DFT results

Formula	Symmetry	System	Functional	Result
Au2Hg2Sc2TeS5	#1	-	PET-OMAD-S (machine-learned potential)	volume 24 Å³/atom
GaAl3P2Bi2	#160	(0001) biaxial strain, ε = -0.75%	r2SCAN	lowest optical phonon at the zone centre (negative if imaginary) 30.59 cm⁻¹